{"formula": "amorphous SiO2 (1.4 free OH per nm²)", "case": "ligand transfer O* + NbF5 → O-NbF4* + F*, which hands F to a top Si atom (originally bonded to 4 O), 1.45 nm^2 surface supercell", "xc": "r2SCAN+rVV10", "remark": "one patch of a glass that a learned potential made; the site is in a strained three-membered ring; the surface is metastable, as it has a lower form", "new F–Si bond length in the product [Å]": 1.56, "new Nb–O bond length in the product [Å]": 1.92}